Calculated properties

amorphous In-Ga mixed oxide with a molar In-to-Ga ratio of 1:5, hydroxyl's O at interstitial H (charge +1); r2SCAN with half a core hole (remark: such values missed their lab check; a learned potential made the glass; some sites include a lasting rearrangement of the glass); mean O K-edge XAS centroid shift for the 9 sites bonded to 1 In and 1 Ga, relative to the same atom in the defect-free structure 1.30 eV; mean O K-edge XAS centroid shift for the 4 sites bonded to 1 In and 2 Ga, relative to the same atom in the defect-free structure 1.18 eV
wurtzite ZnO in P63mc, Pd on Zn's site, charge +1, spin 3/2, about C3v symmetry, nucleus: O with 3 Zn at 2.01 Å and 1 Pd at 2.06 Å, 2.06 Å from the atom with the most spin; PBEsol on HSE06 geometries; Fermi contact hyperfine coupling a_iso of ¹⁷O -19.5 MHz; ¹⁷O dipolar hyperfine coupling T (A∥ = a_iso + 2T) -9.85 MHz; ¹⁷O CQ -2.87 MHz; atomic spin population (Voronoi partitioning) 0.279 electrons
La-doped m-HfO2 (P21/c, 12.5% cation substitution, 3.12% of O sites vacant for charge compensation, dopants filling successive cation planes normal to the polar-phase c axis), variable-cell relaxation to zero stress, Hf28La4O62 supercell; r2SCAN; orientationally averaged static dielectric constant, clamped cell 20.0; lowest principal low-frequency permittivity at constant strain, electronic plus ionic 17.3; intermediate principal static dielectric constant (strain-clamped) 20.8; largest principal static εr at constant strain 21.9
Ta2AlC in P63/mmc, Ir diffusing interstitially; r2SCAN; transition-state iridium magnetic moment 0 μ_B; transition-state relaxation volume 14.0 Å3; minimum Ir-Al distance at the transition state 2.31 Å; minimum Ir-Ta distance at the transition state 2.55 Å
single Mo adatom on Ge-substituted Al(111) (Ge in 1/4 of the top layer); r2SCAN+rVV10 (remark: not checked against measurements; the adatom is metastable, as it's lower once it enters or rearranges the surface; functionals disagree on its spin; the added element's arrangement is assumed); surface migration energy by the hopping mechanism, easiest direction 0.323 eV; surface exchange barrier 0.054 eV
MgZn₇Se₈ (magnesium zinc selenide) in F4̄3m, #216, substitutional B impurity at the Zn site, an ordered alloy, on the 24g site with 4 Se neighbours at a mean 2.46 Å, in the growth that favours it most, with chemical potentials relative to the elements of -0.37 eV for B and -1.6 eV for Zn; r2SCAN with HSE06 band edges (remark: not checked against measurements); formation energy (charge +1, Fermi level at VBM) 0.15 eV; formation energy (charge -1, Fermi level at VBM) 5.17 eV; defect formation energy at mid-gap 1.40 eV
Zr at the Cu Σ11 (332) symmetric tilt GB with [1-10] tilt axis (fcc), Cu substitutional site, 1.4 Å off the boundary plane, 1 solute/1.20 nm²; r2SCAN (remark: this method missed its lab check); impurity segregation energy with respect to the substitutional position in bulk Cu (negative = attractive) -0.14 eV
amorphous indium gallium zinc oxide with an atomic ratio of In:Ga:Zn = 5:1:6, O atom (bonded to 3 In and 1 Zn; 3.80 Å from the defect) at interstitial H (charge +1; as a hydroxyl; nearest metals In at 2.4 Å, Zn at 2.5 Å, In at 2.6 Å, In at 2.7 Å and In at 3.0 Å); r2SCAN (remark: such values missed their lab check; a learned potential made the glass); ¹⁷O quadrupole coupling C_Q (eQV_zz/h) 3.21 MHz; asymmetry parameter η of the electric field gradient tensor 0.21
Al2O3(1-102) (α phase, clean surface), ordered monolayer of the alcohol C12H26O (R-OH → RO* + H*, R = dodecyl, H* on a surface anion); BEEF-vdW on rev-vdW-DF2 geometries (remark: not checked against measurements; a small difference, which magnifies errors); incremental reaction energy per added molecule (2.74 → 4.11 nm⁻², negative if exothermic) -2.4 eV
aniline adsorbed on a free monolayer of MoSe2, coverage 0.66 per nm², intact; r2SCAN+rVV10 (remark: not checked against measurements); energy of adsorption, negative when adsorption is favorable -0.63 eV
reaction Si(SiH3)(OH)2-SiH3 + F⁻ (Si-Si cleavage, aqueous, Si cluster model), 2 additional explicit H₂O, etchant at 1 mol L⁻¹, associative reaction path; LC-ωPBE-D3(BJ)/SMD//B3LYP-D4 (remark: this method missed its lab check); G_rel of the reactant complex (RC) at 25 °C, with the infinitely separated reactants set to zero 4.6 kJ/mol; ΔG‡(TS1) vs. separated reactants (Si–F formation, 25 °C) 37.3 kJ/mol; relative Gibbs energy of intermediate 1 (adduct, 25 °C, separated reactants = 0) 23.4 kJ/mol; G(TS2) − G(separated reactants) for the Si–Si bond-breaking step at 25 °C 49.8 kJ/mol; G(INT2) − G(separated reactants) at 25 °C (bond broken, new group on the center) 31.2 kJ/mol; ΔG(TS3, H transfer) vs. separated reactants at 25 °C 30.0 kJ/mol
HfZrO4 in Pc, substitutional Ta on the Hf site neighboring substitutional Mg on the Hf site (Ta(Hf)–Mg(Hf)), ordered phase of the alloy, minimum-energy defect configuration at each q; HSE06 (remark: its two charges lie on unlike sites or axes; not checked against measurements); (-/2-) defect level above the top of the valence band 5.00 eV; pressure coefficient of the (-1/-2) transition level relative to the valence band maximum 16 meV/GPa; pressure coefficient of the depth of the (-1/-2) charge transition level below the conduction band edge -6 meV/GPa
In_Ti defect at a depth of 4.2 Å in Si-terminated C49-TiSi2(021), a<c<b cell choice; RPBE on rescaled rev-vdW-DF2 geometries (remark: the same calculation in rev-vdW-DF2 missed its lab check on pure metals; the real surface would probably be partly covered by its own adatoms); substitution energy of In for Ti (In referenced to gas-phase InH3 minus 3/2 H2, Ti to solid Ti) 3.45 eV
HfO2/Si(001) stack, O atom (bonded to 3 Hf at 2.03 to 2.27 Å; 4.6 Å from the defect's centre; 3.3 Å into the amorphous HfO2 from the interface) at an O vacancy with added H (charge +1; 1.7 Å into the amorphous HfO2 from the interface) in a stack; PBEsol ΔSCF on HSE06 geometries (remark: atoms' shifts narrowly missed their lab check; one small model of the interface; atoms move off their sites; the passivant doesn't stay bonded at the defect); XPS binding-energy shift of O 1s from the same atom's defect-free value 0.32 eV; initial-state contribution to the O 1s core-level shift relative to the same atom without the defect 0.34 eV; O 1s chemical shift due to final-state effects, relative to the same atom in the defect-free system -0.02 eV
amorphous In-Ga mixed oxide with a molar In-to-Ga ratio of 1:1, O atom (bonded to 1 In and 2 Ga at 1.86 to 2.15 Å) (the higher in coupling of 2 such), sample 6, generated by quenching, no defect introduced; r2SCAN (remark: such values missed their lab check; a learned potential made the glass); ¹⁷O quadrupole coupling C_Q (eQV_zz/h) 5.27 MHz; asymmetry parameter η of the electric field gradient tensor 0.82
α-cristobalite SiO2(101) with 4.9 single silanols per nm², band of the Si-O stretch of O bonded to B and Si (mixed with the B-O stretch of O bonded to B and Si; the lower in wavenumber of 2 such; one mode per cell) at the reacting site after the step B-O-H* + Hf(NMe2)4 → B-O-Hf(NMe2)3* + HNMe2 (earlier: BCl3 binds at O-H and loses Cl as HCl, then H2O replaces the grafted group's Cl with OH, releasing HCl (twice)), 1.6 nm² cell; r2SCAN+rVV10 (remark: such values missed their lab check in r2SCAN+rVV10; the product may have lower forms); band position (harmonic approximation) 807 1/cm; harmonic band position after H → D exchange 743 1/cm
polar Pca2₁ HfO2 with anion-site N at 3.12% and charge-compensating O vacancies at 1.56% of the O sites, coherent with the polar phase's (111) plane at +2% biaxial strain, in its own energetically preferred orientation, Hf32O61N2 simulation cell; r2SCAN+rVV10; effective CN of Hf 6.6; mean bond length around Hf 2.141 Å; effective CN of O 3.4; mean bond length around O 2.142 Å; effective CN of N 3.8; mean bond length around N 2.127 Å
gaseous Zn(dmae)2, name: bis(2-dimethylaminoethoxo)zinc; G0W0@ωB97X-D3(BJ)//ωB97X-D3(BJ) (remark: not checked against measurements); IE of occupied level 14, numbered from the top with degenerate levels merged 14.6 eV; IE of occupied level 15, numbered from the top with degenerate levels merged 14.6 eV; IE of occupied level 16, numbered from the top with degenerate levels merged 15.1 eV; IE of occupied level 17, numbered from the top with degenerate levels merged 15.4 eV; IE of occupied level 18, numbered from the top with degenerate levels merged 15.4 eV; IE of occupied level 19, numbered from the top with degenerate levels merged 16.0 eV
anatase TiO2 (I41/amd) with Cl/(Cl+O) = 0.781% (4.6×10²⁰ cm⁻³), periodic neutral dopants, r2SCAN lattice of the undoped material, dopant site symmetry m, SOC not included; TASK on r2SCAN geometries (remark: the same calculation in HSE06 missed its lab check; another form is close in energy, and other methods may prefer it); calculated ΔEg on doping (host-like band edges) 0.057 eV
IrCl(CO)* → IrCl* + CO* step on a mixed Al/Ir-terminated IrAl(110) slab carrying 4.9 co-adsorbed I per nm², lateral cell area: 1.02 nm²; optB88-vdW//rev-vdW-DF2 (remark: the same calculation in rev-vdW-DF2 missed its lab check on clean surfaces' barriers); Ea from the adsorbed reactant 1.65 eV; ETS − E(separately adsorbed products) 1.94 eV; ΔΔE_TS (covered − clean, each vs. gas phase) 1.05 eV
zinc blende BP, substitutional Sr on the B site (Sr(B)); DD-RSH-CAM (remark: not converged with the cell's size; unreliable, as a larger cell changes the relaxation energy greatly; this method missed its lab check on levels); Franck–Condon shift for hole capture at charge -1 0.17 eV; average phonon energy ⟨ħω⟩ for hole trapping at a defect of charge -1 53 meV
Ruddlesden-Popper Sr5Ti4O13 supercell (2 f.u.) containing 1 La and 1 Na on the Sr sublattice, minimum-energy arrangement found, unstressed, space group P1, Ruddlesden-Popper parent axes a ≤ b; r2SCAN+rVV10 (remark: this method missed its lab check; functionals disagree on whether it's polar; the cell is polar, so this may be a frozen ferroelectric's response); soft-mode wavenumber along a 41 1/cm; soft-mode frequency ωs in the b direction 56 1/cm; soft TO mode frequency for E ∥ c 346 1/cm; soft-mode fraction of the ionic dielectric constant along a 0.21; ratio of the soft-mode dielectric strength to the ionic permittivity along b 0.23; fractional soft-mode contribution to ε_ion along c 0.43
gas-phase ligand exchange TiHCpCl2 + SiH4 → TiH2CpCl + SiH3Cl; PBE0-D3(BJ)//ωB97X-D3(BJ) (remark: not checked against measurements; the saddle lies below the separated products); enthalpy barrier at 298 K with respect to the free reactants on the singlet potential energy surface 75.5 kJ/mol
Ca-doped monoclinic Hf0.5Zr0.5O2 (P21/c) with Ca on 6.25% of cation sites and charge-compensating vacancies on 3.12% of O sites, lattice-matched to the polar phase's (111) plane under +2% biaxial strain, own minimum-energy orientation, cation disorder from a single Hf15Zr15Ca2O62 SQS; LDA (remark: not checked against measurements); calculated band gap Eg (counting any defect levels) 3.60 eV